Calculated properties

formula; space group; method; remark; mixing energy relative to NaH3Si2O6 and LiH3Si2O6 in the Fdd2 structure [meV atom⁻¹]
monoclinic NaLiH6Si4O12; Cc; HSE; doubtful: it includes the strain energy of another functional's geometry; -0.103
triclinic Na3LiH12Si8O24; P1; r2SCAN+D3(BJ); doubtful: it includes the strain energy of another functional's geometry; 0.399